MoO2(CH3)I* + H* → MoO2I* + CH4* step on the (111) surface of Mo / harmonic transition-state theory on optB88-vdW//rev-vdW-DF2 (remark: the same calculation in rev-vdW-DF2 missed its lab check on barriers; a pose with a barely broken bond is lower) / log₁₀(k_−1/s⁻¹), reverse step, per site with θ = 1 for each reacting adsorbate, T = 300 °C: 4.1
reaction Ru(CH2CHCHCH2)(PhEt)* → Ru(PhEt)* + CH2CHCHCH2* on Ru(10-11), PhEt: ethylbenzene / harmonic transition-state theory on RPBE//rev-vdW-DF2 / log₁₀(k_−1/s⁻¹), reverse step, per site with θ = 1 for each reacting adsorbate, T = 300 °C: 6.4
reaction Ni(dmap)2* → Ni(CH3N(CH3)CH2C(CH3)O)(dmap)* + H* on Al/Ni-terminated NiAl(110) precovered with 4.9 Al(CH3) per nm², 1.64 nm² cell, dmap: 1-dimethylamino-2-propoxide / harmonic transition-state theory on optB88-vdW//rev-vdW-DF2 (remark: the same calculation in rev-vdW-DF2 missed its lab check on clean surfaces' barriers; close to its periodic image, so may depend on the cell's size; the barrier may be too high, as the path starts above the reactants' lowest state) / log₁₀(k_−1/s⁻¹), reverse step, per site with θ = 1 for each reacting adsorbate, T = 300 °C: 9.6
reaction AlH2(dmap)* → AlH(dmap)* + H* on Al/Cu-terminated θ-CuAl2(101), dmap: 1-dimethylamino-2-propoxide / harmonic transition-state theory on r2SCAN+rVV10//rev-vdW-DF2 (remark: the same calculation in rev-vdW-DF2 missed its lab check on barriers; the path may not begin at the reactant's pose) / log₁₀(k_−1/s⁻¹), reverse step, per site with θ = 1 for each reacting adsorbate, T = 300 °C: 6.7 / log10 of the reaction probability per gas-surface collision at 300 °C: 0.0
NH3* + F* → NH2* + HF* step on the (100) surface of Rh / harmonic transition-state theory on optB88-vdW//rev-vdW-DF2 (remark: the same calculation in rev-vdW-DF2 missed its lab check on barriers) / log₁₀(k_−1/s⁻¹), reverse step, per site with θ = 1 for each reacting adsorbate, T = 300 °C: 8.6
the reaction SiH2CH3* → CH3* + SiH2* on Ni/Si-terminated NiSi(010) (axes b < a < c) / harmonic transition-state theory on r2SCAN+rVV10//rev-vdW-DF2 (remark: the same calculation in rev-vdW-DF2 missed its lab check on barriers) / log₁₀(k_−1/s⁻¹), reverse step, per site with θ = 1 for each reacting adsorbate, T = 300 °C: 0.7